DFT results

[HISS] amorphous indium gallium zinc oxide (In:Ga:Zn = 1:2:1 in atomic ratio) with interstitial oxygen, at a site where it rests at charge 0 as a peroxide ion, with O bonded to In at 2.11 Å, Zn at 2.11 Å, and O bonded to Ga at 1.85 Å, In at 2.32 Å, Fermi level at the conduction band minimum, against ½O2 (remark: a learned potential made the glass; not checked against measurements, and a related check on crystals missed; one site in one model): formation energy (charge 0) = 1.20 eV, formation energy (charge -2) = -2.51 eV
[rev-vdW-DF2] CH₂C(C)OH/Rh(211) (remark: this method missed its lab check): formation energy (against CH4(g), H2O(g) and H2(g)) = 2.57 eV
[r2SCAN+rVV10//rev-vdW-DF2] cyclo[C(C(CH3)2)CHCHC(CH3)CHCH] adsorbed on Ru(0001) (remark: the same calculation in rev-vdW-DF2 missed its lab check): formation energy (against CH4(g) and H2(g)) = 6.60 eV
[DFT-HSE06] F on O's site in amorphous InGaZnO4 of low density (5.53 g/cm³), at an O site originally bonded to Ga at 1.81 Å, Zn at 1.92 Å, In at 2.13 Å, Fermi level at the conduction band minimum, against ½F2 and ½O2 (remark: a learned potential made the glass; not checked against measurements; one site in one model): formation energy (charge +1) = -0.37 eV, formation energy (charge -1) = 0.23 eV
[HISS] vacant O site near the amorphous HfO₂/monolayer WSe₂ interface, in a-HfO₂, 4.2 Å from interface 2, site bonded to 3 Hf, EF at the monolayer WSe₂ VBM, referenced to molecular O₂ (remark: one site in one model; a nearby site is lower; a lower state of another sort isn't counted; a lower structure may be missing; not checked against measurements): formation energy (charge +2) = 2.87 eV
[r2SCAN+rVV10//rev-vdW-DF2] Si/Ti-terminated Ti₅Si₃(0001) with adsorbed SiClCH₃ (remark: the same calculation in rev-vdW-DF2 missed its lab check; run without spin, with rev-vdW-DF2's change with spin added; the program warned about an electronic state; some starts fell apart, so it may be short-lived): formation energy (against CH4(g), SiH4(g), HCl(g) and H2(g)) = -2.38 eV
[r2SCAN+rVV10//rev-vdW-DF2] CH₃C(O)CHC(CH₂)O surface species on NiSi(010) with Ni and Si in the outermost layer (axis lengths b < a < c) (remark: the same calculation in rev-vdW-DF2 missed its lab check): formation energy (against CH4(g), H2O(g) and H2(g)) = 3.19 eV
[r2SCAN+rVV10//rev-vdW-DF2] CHCCH* on Si-terminated CoSi₂(111) (remark: the same calculation in rev-vdW-DF2 missed its lab check): formation energy (against CH4(g) and H2(g)) = 4.46 eV
[optB88-vdW//rev-vdW-DF2] Al/Ni-terminated NiAl(110) with adsorbed AlCl₄ (remark: the same calculation in rev-vdW-DF2 missed its lab check): formation energy (against Al(s), HCl(g) and H2(g)) = -5.80 eV
[rev-vdW-DF2] MoCp adsorbed on Mo(111) (remark: this method missed its lab check): formation energy (against Mo(s), CH4(g) and H2(g)) = 3.32 eV
[rev-vdW-DF2] (CH₃)₃CNH adsorbed on the Mo/N-terminated (001) surface of β-Mo₂N (remark: this method missed its lab check): formation energy (against CH4(g), NH3(g) and H2(g)) = 1.23 eV
[PBEsol on r2SCAN geometries] Ta vacancy (V_Ta) in amorphous Ta₃₆Si₁₄N₅₀, site average (remark: not checked against measurements; a learned potential made the glass; only 1 site gave a value; sites were chosen for an easy hop of the host's atom): formation energy (against bulk Ta) = 2.56 eV
[DD-PBE0] one N atom replacing one O atom in amorphous In-Ga-Zn oxide (In:Ga:Zn atomic ratio 2:2:1), O site coordinated by one Ga (1.93 Å), two In (2.09, 2.15 Å) and one Zn (2.15 Å) in the pristine host, Fermi level at CBM, relative to ½N₂ and ½O₂ (remark: a learned potential made the glass; not checked against measurements, and a related check on crystals missed; one site in one model): formation energy (charge +1) = 6.20 eV, formation energy (charge -1) = 3.79 eV
[rev-vdW-DF2] Mo(CH3C(CH2)(CH3)N) adsorbed on Si-terminated tetragonal MoSi2(112) (remark: this method missed its lab check): formation energy (against Mo(s), CH4(g), NH3(g) and H2(g)) = 2.56 eV
[RPBE//rev-vdW-DF2] CH₂CH₂CH₂C/Ir(211) (remark: the same calculation in rev-vdW-DF2 missed its lab check): formation energy (against CH4(g) and H2(g)) = 3.32 eV
[DFT-r2SCAN] O vacancy in amorphous Ga–Zn–O with a cation ratio Ga:Zn of 1:1, mean across sites, EF at CBM, reservoir ½O₂ (remark: a learned potential made the glass; not checked against measurements): formation energy (charge +2) = 4.23 eV, formation energy (charge 0) = 3.92 eV
[DFT-r2SCAN] N vacancy close to the Si₃N₄/GaN interface for the two polar orientations of GaN, 3.9 Å into the GaN from interface 1, the Ga face, (0001), of GaN against Si3N4, at a site bonded to 4 Ga, Fermi level at the VBM of GaN, against N2 molecules (remark: one site in one model; not checked against measurements): formation energy (charge +3) = 1.94 eV, formation energy (charge +2) = 1.87 eV, formation energy (charge +1) = 1.78 eV, formation energy (charge 0) = 3.94 eV, formation energy (charge -1) = 6.45 eV
[HISS] molecular O₂ trapped interstitially in an amorphous In/Ga/Zn oxide, In:Ga:Zn = 2:1:1, site: beside a void, species at charge 0: triplet O₂, metal bonds: In at 2.43 Å for one O and none for the other, Fermi level: CBM, reference: O₂ gas (remark: a learned potential made the glass; not checked against measurements, and a related check on crystals missed; without dispersion; one site in one model): formation energy (charge 0) = 0.96 eV, formation energy (charge -1) = -0.38 eV, formation energy (charge -2) = -0.97 eV
[HISS] O vacancy near the interface of Hf₀.₅Zr₀.₅O₂/SiO₂ on the Si(001) substrate, 0.4 Å into the amorphous SiO2 from interface 3, the second interface of SiO2 with Hf0.5Zr0.5O2, at a site bonded to 1 Hf + 1 Si + 1 Zr, Fermi level at the VBM of Si, against O2 molecules (remark: one site in one model; not converged with the cell's size; not checked against measurements): formation energy (charge +2) = 5.94 eV, formation energy (charge +1) = 7.03 eV
[DFT-HSE06] substitutional C on the Si site near the SiO₂/4H-SiC(11̄00) interface, 1.1 Å into the 4H-SiC from interface 1, at a site bonded to 3 C + 1 O, Fermi level at the VBM of 4H-SiC, against graphite and Si (remark: one site in one model; includes a wider rearrangement of the stack; its rebonding leaves an atom further out short of a bond; not checked against measurements): formation energy (charge +2) = 4.72 eV
[RPBE//rev-vdW-DF2] NH₂* on Al-terminated RuAl(100) (remark: the same calculation in rev-vdW-DF2 missed its lab check): formation energy (against NH3(g) and H2(g)) = -0.75 eV
[DFT-r2SCAN] interstitial O near the interface of SiO2 on Si(001) under 1.5% biaxial compression, 0.1 Å into the Si from interface 1, bonded to 2 Si at charge 0, bonded to 2 Si at charge -2, Fermi level at the VBM of Si, against O2 molecules (remark: one site in one model; not checked against measurements): formation energy (charge 0) = -4.07 eV, formation energy (charge -2) = -0.16 eV
[r2SCAN+rVV10//rev-vdW-DF2] CHNH₂ on the Si-terminated IrSi(011) surface (axes b < a < c) (remark: the same calculation in rev-vdW-DF2 missed its lab check): formation energy (against CH4(g), NH3(g) and H2(g)) = 0.81 eV
[RPBE//rev-vdW-DF2] Ta(cyclo[CCHCHCHCH])(CO)4 adsorbed on Si-terminated TaSi2(10-12) (remark: the same calculation in rev-vdW-DF2 missed its lab check; the surface itself rearranges): formation energy (against Ta(s), CH4(g), H2O(g) and H2(g)) = 15.14 eV